Calculated properties

1. Ta3InB2 [P63/mmc], neutral Ta vacancy (6-fold site), 36-atom cell: r2SCAN+rVV10 density of states within about 0.4 eV of the Fermi level 0.352 states/eV per atom
2. PtPd₃ [P-6m2], Au substituting for Pt, doped with 11.1% gold: r2SCAN density of states within about 0.4 eV of the Fermi level 1.659 states/eV per atom
3. LaPdGa₅ [P4/mmm], neutral Pd vacancy defect, 28-atom simulation cell: r2SCAN density of states within about 0.4 eV of the Fermi level 0.408 states/eV per atom
4. PdAl₆Ge₂ [P31m]: optB88-vdW density of states within about 0.4 eV of the Fermi level 0.319 states/eV per atom
5. Ag₂CuSbS₄ [I-42m], I substituting for S, sublattice concentration 1/16: HSE06 density of states within about 0.4 eV of the Fermi level 0.152 states/eV per atom
6. MgLaRhSi₂ [I-4m2], Zn substituting for Si, sublattice concentration 1/10: HSE06 density of states within about 0.4 eV of the Fermi level 0.419 states/eV per atom
7. IrPt₂S₆ [C2/m], neutral S vacancy defect (next to 3 Pt), 27-atom simulation cell: HSE06+D3(BJ) density of states within about 0.4 eV of the Fermi level 0.256 states/eV per atom
8. Mg₄Ni₅Sn₆ [Cm]: BEEF-vdW density of states within about 0.4 eV of the Fermi level 0.465 states/eV per atom
9. CrCuAl [P4/nmm], Cd substituting for Al, 1 in 8: r2SCAN+SOC density of states within about 0.4 eV of the Fermi level 0.415 states/eV per atom
10. W₂Mo₉ [C2/m]: SOGGA density of states within about 0.4 eV of the Fermi level 0.621 states/eV per atom
11. WAl₄ [Cm], Sb substituting for W (11-fold site), sublattice concentration 1/6: HSE06 density of states within about 0.4 eV of the Fermi level 0.214 states/eV per atom
12. Zr₃Pt₂AuAl₃ [P31m], neutral antisite Au on the Zr sublattice, 54-atom simulation cell: HISS density of states within about 0.4 eV of the Fermi level 0.378 states/eV per atom